Simulation summary

BNiRh2Y (212) surface in #123, spin-paired calculation by r2SCAN → work function 4.03 eV
Sc2AgGe2 in P4/mbm, (201) surface by r2SCAN → work function 4.08 eV
FeCo4Ni8 in C2/m, (010) surface by r2SCAN → work function 4.70 eV
Heusler AuCuZn2 (110) surface by PBEsol → work function 4.84 eV
Zr5Te in C2/m, (001) surface by r2SCAN → work function 3.70 eV
Ga2PdZr (013) surface in #62 by r2SCAN → work function 4.35 eV
BaRh3Si2 in Imma, (211) surface by r2SCAN → work function 3.58 eV
OSc4Zr (20-1) surface in #15 by r2SCAN+rVV10 → work function 3.96 eV
Ge4Lu4Ni2Pb (100) surface in #12, spin-paired calculation by r2SCAN → work function 4.19 eV
BiRh2Sn (11-22) surface in #187 by r2SCAN → work function 4.27 eV
alpha-Co2Si (001) surface by r2SCAN → work function 4.61 eV
ZrAsS in P4/nmm, (101) surface by r2SCAN+rVV10 → work function 4.70 eV
Ce3Bi2S in Immm, (101) surface by r2SCAN → work function 3.32 eV
Cu2GaSc3 (12-34) surface in #164 by r2SCAN+rVV10 → work function 3.55 eV
C4Ta3Zr (101) surface in #12 by r2SCAN → work function 3.37 eV
Fe4Tc (013) surface in #69 by r2SCAN → work function 4.07 eV
InPt6Zn (110) surface in #225 by r2SCAN → work function 4.82 eV
O12SnV6 (01-12) surface in #148 by r2SCAN → work function 5.01 eV
L12 InMg3 (221) surface by r2SCAN → work function 3.78 eV
BiLiNd (013) surface in #62 by r2SCAN+rVV10 → work function 3.31 eV
CuIn8Y2 (001) surface in #123 by r2SCAN → work function 4.30 eV
CTiV (100) surface in #122 by PBEsol → work function 3.56 eV
ordered Ta0.125Nb0.875 (100) surface in #139 by r2SCAN → work function 4.61 eV
Al3Zr5 (111) surface in #140 by r2SCAN → work function 3.86 eV; vs measured: Al3Zr5 (phase not stated): work function = 3 eV (1550 K, approximate)
Ac4AsTe3 (201) surface in #65 by r2SCAN → work function 2.45 eV
ε-NNb (10-10) surface in #194 by r2SCAN → work function 3.42 eV; vs measured: NNb (phase not stated): work function = 3.92 eV
Ag6NdZn6 (121) surface in #71 by r2SCAN → work function 4.08 eV
Fe5Ga3 (110) surface in #65 by r2SCAN → work function 4.50 eV
IrLaSi (110) surface in #198 by r2SCAN → work function 2.67 eV
ordered Hf1.5Zr0.5N (100) surface in #12 by r2SCAN → work function 4.64 eV
AuIn3 (120) surface in #86 by r2SCAN → work function 3.98 eV
Mn2Si2Th (116) surface in #139 by r2SCAN → work function 3.83 eV